DFT results

rhombohedral CuLiO6Ta2 (R3) by TASK -> calculated min. direct gap minus Eg (TASK mGGA) 0.00 eV
La2O7Zr2 pyrochlore by an optimally tuned hybrid (PBE-based) -> optimally tuned αSR 24.9 %, WF spread Ω for the orbital used to tune the hybrid 1.34 Å²
ScP5 (P21/m) by r²SCAN -> mean atomic volume 18.7 Å3/atom
Bi5AlGeO12 (C2) by r²SCAN -> D_calc 8.66 g/cc, signed distance to the hull of all other phases (positive above) 55 meV per atom, E_coh per atom 4.34 eV atom⁻¹
tetragonal AlCoNi6 (P4/mmm), (001) surface by r²SCAN -> E_surf 2.41 J/m²
Sc35CuSb18P18 (P3m1) by r²SCAN -> bulk modulus 82 GPa
RuB2 (Pmmn), (100) surface by PBEsol -> E_surf 2.85 J/m²
rhombohedral Bi2S2Se (R-3m) by r²SCAN -> mean atomic volume 28.4 Å3/atom
Zr3TiO8 (I-42m), Sc on Zr's site by the study of a defect (r²SCAN, against HSE06's band edges, with one trapped carrier's self-interaction removed) -> defect formation energy E_f (EF at midgap, most favorable chemical potentials) 0.05 eV
PbY4Ti3O14 (R-3m) by HSE06 -> calculated E_gap 4.13 eV
monoclinic AlNb8O32Pr7 (C2) by r²SCAN (remark: 4f moments left out) -> total magnetic moment per atom 0.00 Bohr magnetons per atom
cubic Rh5Sr8 (Pm-3m) by r²SCAN -> formation energy from the elements -0.10 eV atom⁻¹
orthorhombic Ge2Zr (Cmcm), (130) surface by r²SCAN -> work function 4.16 eV
Y2Zn3 (Cmcm), (170) surface by r²SCAN -> E_surf 1.14 J/m²
cubic AuBa2Bi (Fm-3m), (110) surface by r²SCAN -> E_surf 0.48 J/m²
monoclinic AsRuTe (P2_1/c) by DD-r²SCANH with spin-orbit coupling -> calculated E_gap 1.33 eV